Sr2ZrSnO6 in I4/m, neutral Sr-site vacancy (VSr), 30-atom supercell; DFT (PBE); net spin moment of the cell: 1.997 μB; largest spin moment on one atom: 0.111 μB
fcc elemental silver, Mn on a lattice site (MnAg), 1 in every 27 substituted; DFT (PBEsol); net spin moment of the cell: 4.742 μB; largest spin moment on one atom: 4.094 μB